Task: estimate the r2SCAN+rVV10 result for V2SiO4 [Fd-3m] (partner: Au(111)).
Answer: adhesion energy per unit area on Au(111) calculated with r2SCAN+rVV10 2.07 J/m2, ratio of work of adhesion to work of cohesion for the interface with Au(111) (DFT, r2SCAN+rVV10) 0.87 and interface energy with Au(111) (r2SCAN+rVV10) 1.49 J/m2

Q: What does r2SCAN+rVV10 give for La3CuO6 [P2/m]?
A: The adhesion energy per unit area on Au(111) calculated with r2SCAN+rVV10 is 0.97 J/m2.